Simulation summary

## BiNiSr2O6 in I4/mmm
DFT (PBEsol) results
volume per atom: 13 Å³/atom

## pyrite-type plumbic oxide, Au_Pb, 1 in 8
HSE06 hybrid DFT results
calculated gap between the highest occupied and lowest unoccupied levels: 0.000 eV

## Al4CuNi2Ir in Pmm2, Cu_Ir^{×} (next to 8 Al, 3 Cu and 3 Ir), 32-atom cell
r2SCAN meta-GGA results
average nearest-neighbor outward relaxation at the defect site: 0.000 Å
greatest distance moved by any host atom: 0.036 Å

## Cr3N(11-20) surface in P6_322, 9.2 Å film
r2SCAN meta-GGA results
work function: 3.7 eV

## Bi8O8Te3S in P4/mmm
r2SCAN meta-GGA results
calculated density: 9.293 g/cc
mean nearest-neighbor separation: 2.545 Å
lattice parameter a: 5.599 Å
cell length c: 12.63 Å
average distance from S to its 20 nearest neighbors: 3.603 Å
average distance from Te to its 20 nearest neighbors: 3.651 Å

## AlCo3Y2Ge4 in P-4m2, V_Y^{×}, 30-atom cell
r2SCAN meta-GGA results
electronic density of states near the Fermi level (within about 0.4 eV): 0.599 states/eV per atom
spin polarization near E_F: -16.79 %
M_tot per cell: 3.865 Bohr magnetons
maximum site-projected spin moment: 1.336 Bohr magnetons

## Ge2C(110) surface in I4_1/amd, 7.4 Å film
rMS-RPBEl results
electronic density of states near the Fermi level (within about 0.2 eV): 0.415 states/eV per atom

## CuUCsS3 in Cmcm, N_S (6-fold site), 1 in 18
SOGGA results
electronic density of states near the Fermi level (within about 0.4 eV): 0.932 states/eV per atom
spin polarization near E_F: 94.33 %
M_tot per cell: 11 Bohr magnetons
maximum site-projected spin moment: 1.956 Bohr magnetons

## FeOsBaO6 in P312
r2SCAN meta-GGA results
volume per atom: 14 Å³/atom

## TaMo4S10 in Cm, sheet, 1 layer
rev-vdW-DF2 results
work function: 5.9 eV

## Cu2Sb2S5 in C2/m, sheet, 2 layers
optB88-vdW results
work function: 6.0 eV

## Nb5Si3 (pentaniobium trisilicide) in P6_3/mcm, Pb_Si, 1 in 12
r2SCAN+SOC results
remark: doubtful: the average over energy may be far from the value at the Fermi level itself, and can even change the other way
electronic density of states near the Fermi level (within about 0.4 eV): 0.545 states/eV per atom

## B4 magnesium selenide, Ca_Mg, 1 in 18
HSE06 hybrid DFT results
calculated max. energy gap near E_F: 3.598 eV
calculated gap between the highest occupied and lowest unoccupied levels: 3.598 eV
lab value: undoped MgSe (zincblende, F-43m): band gap 4.0 eV

## CoAu3Cu2Sn6 in C2/m, (100) surface, 6.5 Å film
PET-OMat-S (machine-learned potential) results
specific surface energy: 0.7 J/m2

## TiFe3Bi3PbO12 in P1, Pb_Bi^{×} (site 2 of 3), 40-atom cell
N12-SX results
remark: not the ground state
calculated gap between the highest occupied and lowest unoccupied levels: 1.674 eV
M_tot per cell: 29 Bohr magnetons
maximum site-projected spin moment: 4.048 Bohr magnetons

## cotunnite-type manganous fluoride(001) surface in Pnma, 6.9 Å film
HSEsol results
remark: not the ground state; doubtful: the cells may differ in a second way, such as a distortion that only some of them made, so their differences needn't come from the stated change
calculated VBM–CBM gap: 4.4 eV
lab value: bulk MnF2 (phase not stated): band gap 9.9 eV (polymorph uncertain)

## 2H-MoS2 in P63/mmc, Co substituting for Mo, 1 in 8
DFT-LDA results
remark: doubtful: the moment doesn't fit the electron count, so bands are partly filled on this k-mesh
M_tot per cell: 1.931 Bohr magnetons
maximum site-projected spin moment: 1.200 Bohr magnetons

## VNi2S4 in Imma, In_Ni (4-fold site), 1 in 8
DFT (PBEsol) results
lattice parameter a: 6.496 Å
b-axis lattice constant: 6.883 Å
cell length c: 9.824 Å
mean distance between the dopant and its 4 nearest neighbours: 2.427 Å
relative change in volume per atom: 4.919 %

## Al3B4N7 in R3m
HSE03 results
calculated max. energy gap near E_F: 4.138 eV
calculated gap between the highest occupied and lowest unoccupied levels: 4.138 eV

## In4P2AsSb in I-4, C substituting for As, 1 in 5
r2SCAN+D3(BJ)-ATM results
energy of substitution: 3.5 eV

## SnGe2 in Cmcm, (110) surface, 8.2 Å film, hydrogen-capped
HSE06 hybrid DFT results
electron affinity χ: 3.4 eV

## Ni4Co2FeMn in P4mm, Au_Ni (next to 4 Co, 4 Fe and 4 Ni), 1 in 16
r2SCAN meta-GGA results
lattice parameter a: 3.526 Å
cell length c: 7.290 Å
mean distance between the dopant and its 12 nearest neighbours: 2.578 Å
relative change in volume per atom: 2.159 %

## Sc2Ti2Sn2O in I4/mmm, (100) surface, 10.3 Å film
HSE06 hybrid DFT results
electronic density of states near the Fermi level (within about 0.2 eV): 0.647 states/eV per atom

## SnK2RbSb3 in Cm
TASK results
electron effective mass m*: 0.24 m0

## Nb5Ta3C4N4 in Cm, P_N (site 4 of 4), 1 in 12
vdW-DF2 results
electronic density of states near the Fermi level (within about 0.4 eV): 0.406 states/eV per atom

## Fe4Ge, (110) film, about 9 Å thick, with Os for the outermost Fe
HSEsol results
remark: doubtful
work function: 4.9 eV

## IrRu2Si3 in P4/mmm, V_Ir^{×}, 24-atom cell
TPSS results
electronic density of states near the Fermi level (within about 0.4 eV): 0.253 states/eV per atom

## Ni3Fr2Te4(110) surface in Fmmm, 11.4 Å film
r2SCAN+rVV10 results
specific surface energy: 0.7 J/m2

## Bi2ZnCaBa(100) surface in Cmc2_1, 7.1 Å film
HSE06 hybrid DFT results
calculated direct gap E_g,dir: 0.620 eV

## Mg3Ir2RhSn3 in P-62m, neutral Ir vacancy, 27-atom cell, from the pure elements
rev-vdW-DF2 results
remark: doubtful: it includes the strain energy of another functional's geometry
formation enthalpy: 1.0 eV

## MoNa4N2S2 in P-1
DFT (PBEsol) results
remark: doubtful
hole effective mass m_h* harmonically averaged over directions: 4.130 m0

## PdYAs2 in C2/m, H_i^{×}, 32-atom cell, from the pure elements
DFT (PBEsol) results
remark: doubtful: it relaxed to a cell whose proportions differ from the given one's by over 8%
formation enthalpy: 0.5 eV